DFT results

r2SCAN+D3(BJ) run on C₃H₉ClPb (P2₁/m), pressurized to 4 GPa finished: average electron effective mass = 0.72 m_e
PET-OMat-S (machine-learned potential) run on Sn₂CuNi (P2₁/m) finished: V/N = 17.6 Å³/atom